Simulation summary

Q: What does Boltzmann transport with scattering in proportion to the density of states (r²SCAN's bands fitted to HSE06's, with spin-orbit coupling) give for BaI2 [Pa-3, No. 205] (temperature: 600, bands: hse06, doping: 21)?
A: The thermopower at 600 K for electron doping of 10²¹ cm⁻³ in the DOS scattering model is 2 μV K⁻¹ and the p-type Seebeck coefficient S (p = 10²¹ cm⁻³, T = 600 K, τ⁻¹ ∝ DOS) is 58 μV K⁻¹.

Q: What does r2SCAN give for Nb4C3O2 [C2/m, No. 12]?
A: The volumetric mass density is 6.77 g/cm^3, the ΔE vs. competing phases is 65 meV/atom, the cohesion energy is 7.32 eV atom⁻¹ and the D(E_F) is 0.29 per eV per atom.

Task: estimate the r²SCAN+rVV10 result for the (111) surface of ordered CdSnSb0.5P1.5 [C2, No. 5].
Answer: surface energy γ 0.68 J m⁻²

Task: estimate the r²SCAN+U result for Ta3V5O20 [P1].
Answer: ε(0) 48.4

Task: estimate the r2SCAN result for the (10-11) surface of Ni3GeO8 [R-3m, No. 166] (nonmagnetic calculation).
Answer: surface energy γ 2.08 J m⁻²

Q: What does r2SCAN give for Sc2HfAu3 [Cmmm, No. 65] (nonmagnetic calculation)?
A: The volume is 19.4 Å^3/atom.

Task: estimate the r2SCAN result for HfTaCN [R-3m, No. 166].
Answer: volume 11.4 Å^3/atom

Q: What does HSE06 give for Tl2MgSnSe4 [I-42m]?
A: The computed E_g is 1.07 eV.

Q: What does HSE06, with r²SCAN's spin-orbit correction give for CoAuO2 [R-3m, No. 166] (wavelength: 530, thickness: 600, diameter: 10, bias: 0.5, gap: HSE06, bands: semilocal)?
A: The computed photodiode band gap is 1.27 eV.

Task: estimate the HSE06 result for InTa(CN2)F4 [I-4m2].
Answer: computed E_g (direct) 3.80 eV, computed E_g^SOC 3.66 eV, volumetric mass density 3.17 g/cm^3 and ΔE vs. competing phases 93 meV/atom

Q: What does PBEsol give for YRuIrSn [F-43m, No. 216]?
A: The shear modulus of elasticity is 84 GPa and the Young's modulus is 216 GPa.

Task: estimate the r²SCAN, with independent particles result for Lu2Ir5InB2 [Cmmm, No. 65].
Answer: film k at 193 nm 2.02, film n at 193 nm 2.24 and layer thickness d (OD = 3, λ = 193 nm) 51 nm

Q: What does HSE06 give for Mg4P6N12Te [P1]?
A: The computed E_g is 4.62 eV.

Task: estimate the perturbation theory (r²SCAN) result for Cd2Sn3O8 [C2/m, No. 12] (temperature: 900, bands: hse06, carriers: electrons, doping: 19).
Answer: high-frequency dielectric constant ε_∞ used in the AMSET calculation 4.0

Q: What does r2SCAN give for ScRu4B4 [I41/acd]?
A: The maximum phonon frequency ω_max at the Gamma point (no NAC) is 819 cm⁻¹, the minimum optical vibrational frequency is 67 cm⁻¹ and the frequency ω for in-phase motion of scandium and its periodic copies is 142 cm⁻¹.

Q: What does HSE06 give for LiBe2BO4 [Pc, No. 7]?
A: The computed E_g (direct) is 9.29 eV.

Task: estimate the r2SCAN result for ThRu4Sb12 [Im-3, No. 204].
Answer: r2SCAN electronic dielectric constant 26.37

Task: estimate the r²SCAN+U result for SrThV2O8 [I-4].
Answer: heat of formation -3.14 eV atom⁻¹

Task: estimate the r²SCAN+rVV10 result for Cs3RbPb2Ge2 [C2].
Answer: shear modulus of elasticity 5 GPa and Young's modulus 14 GPa

Task: estimate the HSE06 result for KNbSe2 [P63/mmc, No. 194].
Answer: computed E_g (direct) 1.32 eV

Q: What does r²SCAN+rVV10 give for RbZnCl3 [Pnma, No. 62]?
A: The volumetric mass density is 3.49 g/cm^3 and the cohesion energy is 3.09 eV atom⁻¹.

Task: estimate the r²SCAN+U result for V2W3O14 [P21/c] (temperature: 300).
Answer: r2SCAN+U BTE mean phonon thermal conductivity at 300 K neglecting phonon-isotope scattering 1.80 W m-1 K-1, relative weight of four-phonon processes in the scattering of heat-conducting phonons at 300 K (r2SCAN+U Boltzmann transport) 13.1 % and thermal-conductivity-weighted median phonon mean free path Λ_50 at 300 K (Boltzmann transport, r2SCAN with Hubbard U) 2.4 nm

Task: estimate the HSE06 result for ordered Zr0.5Ti0.5RuIrAl [P-4m2, No. 115].
Answer: volume 14.5 Å^3/atom

Q: What does r²SCAN+rVV10 give for ordered Cs2Te1.5Se0.5S [P1, No. 1]?
A: The volumetric mass density is 4.54 g/cm^3, the ΔE vs. competing phases is 14 meV/atom and the cohesion energy is 2.95 eV atom⁻¹.